Simulation summary

* Sr3BiO6 (R-3), Sn on the Bi site, site fraction 1/4: vdW-DF-C09 (remark: doubtful: it includes the strain energy of another functional's geometry) substitution energy -0.8 eV
* MgSc4Zr (P4/mmm), Nb on the Sc site (next to 8 Sc and 4 Zr), site fraction 1/16: DFT (r2SCAN) substitution energy 0.3 eV
* Ga2Se2Te (I41md), Ag on the Ga site, site fraction 1/12: hybrid DFT (HSE06) (remark: doubtful: the cell isn't fully relaxed) substitution energy 2.9 eV
* Cs2PoI6 (Fm-3m), Bi substituting for Po, 1 in 4: BEEF-vdW substitution energy 0.0 eV
* Y2GeCl2, S substituting for Cl in a sheet, 1 in 14: rev-vdW-DF2 (remark: doubtful: it includes the strain energy of another functional's geometry) substitution energy 0.7 eV
* Y6Pt13Ga4 (Im-3m), Zn on the Pt site (next to 6 Y), site fraction 1/26: SevenNet-0 (machine-learned potential) substitution energy 1.7 eV
* InGa3PAs3 (P3m1), S on the P site, site fraction 1/4: MACE-MPA-0 (machine-learned potential) substitution energy -0.3 eV
* Sc4Zn (I4/mmm), Ga substituting for Zn, 1 in 5: DFT-PBEsol substitution energy -0.7 eV
* Sc6Se2S3 (C2/m), Cl on the S site (site 2 of 2), site fraction 1/9: r2SCAN+SOC substitution energy 1.9 eV
* Na2AgSbBr6 (R3), S on the Br site (site 1 of 2), site fraction 1/24: MACE-MPA-0 (machine-learned potential) substitution energy 1.3 eV
* Mn3Co (Pm-3m), Ir on the Co site, site fraction 1/8: MS0 (remark: doubtful: it includes the strain energy of another functional's geometry) substitution energy -0.2 eV
* Ta2Nb10Sn3As (Pmmm), Sb on the Sn site (next to 12 Nb), site fraction 1/6: DFT (r2SCAN) substitution energy -0.6 eV